{"formula": "1T-SnSe2", "case": "[1-100]–[0001] shear strain: +5.4%", "xc": "DFT (LDA)", "strain energy [meV per atom]": 2.389, "τ [GPa]": 0.511}
{"formula": "GePb3C3Sn", "sg": "P3m1, trigonal", "case": "under 6 GPa pressure", "xc": "DFT-PBE", "density of states N(E) averaged over approximately EF ± 0.2 eV [states/eV per atom]": 0.185}
{"formula": "Mo7WN8", "sg": "P2/m, monoclinic", "case": "+3% strain applied along the [100] axis", "xc": "DFT-PBE", "mean atomic volume [Å3/atom]": 10.3}
{"formula": "Pt3FeCo4", "sg": "I4/mmm, tetragonal", "case": "+2% (001) biaxial strain", "xc": "DFT-PBEsol", "D(EF) [states/eV per atom]": 1.148, "maximum site-projected spin moment [μB]": 2.911, "average of the two in-plane principal stresses (tension taken as positive) [GPa]": 5.586}